Calculated properties

PBE+D3(BJ) gives rhombohedral Bi1 Sb3 Se1 Te5 (space group R3m) (uniaxially strained by +3% along [1-100]) an E_strained − E_unstrained of 4.379 meV per atom and a σ (uniaxial, tension positive) of 1.510 GPa.